monoclinic MnFe5CoGe in Pm, no. 6 by DFT-PBEsol => density of states N(E) averaged over approximately E_F ± 0.4 eV 0.987 states/eV per atom, degree of spin polarisation around E_F -0.66 %, largest atomic spin magnetic moment 2.366 μ_B, Fe6CoGe–Mn6CoGe mixing energy (R-3m endmembers as reference) 19.75 meV atom⁻¹
orthorhombic Sr5Sn3 in Fmmm, no. 69, neutral Sr monovacancy (5-fold site), 32-atom simulation cell by DFT-r2SCAN (remark: doubtful: the moment doesn't fit the electron count, so bands are partly filled on this k-mesh) => total spin magnetic moment of the cell 2.245 μ_B, largest atomic spin magnetic moment 0.165 μ_B
monoclinic ordered In0.6Ga0.4Te in C2/m, no. 12, neutral Te on the In site (site 2 of 2), 30-atom host supercell, chemical potentials taken from the elemental phases by DFT-r2SCAN => energy of formation 1.19 eV
orthorhombic Y3AlN(110) slab in Cmcm, no. 63, film thickness 10.2 Å by r²SCAN+SOC => work function φ 2.76 eV
tetragonal TiAl8(001) slab in I4/mmm, no. 139, film thickness 7.8 Å by DFT-r2SCAN => density of states N(E) averaged over approximately E_F ± 0.2 eV 0.602 states/eV per atom
cubic Ba3SrAg in Pm-3m, no. 221, Pd replacing Ag, x_Pd = 25% by DFT-PBEsol => density of states N(E) averaged over approximately E_F ± 0.4 eV 1.081 states/eV per atom
cubic Ta2Co6B in Fm-3m, no. 225 by r²SCAN+rVV10 => density of states N(E) averaged over approximately E_F ± 0.4 eV 0.468 states/eV per atom, largest atomic spin magnetic moment 0.265 μ_B
tetragonal PdAgSn4(101) slab in P4/mmm, no. 123, film thickness 3.8 Å by DFT-HSE06 => computed band-gap energy 0.00 eV
Sc2Te3 in Immm, (010) surface, 17.3 Å film by DFT-r2SCAN => computed band-gap energy 0.68 eV
monoclinic ordered In0.2Al0.8As0.6Sb0.4(010) slab in Cm, no. 8, film thickness 8.4 Å by SCAN => ionization potential (IP) 5.33 eV
cubic Na10SrSn12 in I-43m, no. 217, Mg replacing Na (4-fold site), sublattice concentration 1/20 by PET-OMat-S+D3(BJ) (machine-learned potential) => substitution energy 0.38 eV
Pb3Sn3SSe5 in P3m1, neutral Sn-on-Se antisite (site 2 of 5), 36-atom cell, from the pure elements by DFT-r2SCAN => energy of formation 2.43 eV